DFT results

Ta5Pt (space group C2/m, No. 12), (100) surface, 19.3-Å-thick slab / SG4 / calculated bandgap energy: 0.00 eV
hexagonal YSi2, (10-11) surface, 15.7-Å-thick slab / HISS / calculated bandgap energy: 0.00 eV; vs experiment: bulk YSi2 (phase not stated): band gap = 0 eV (metallic, no gap)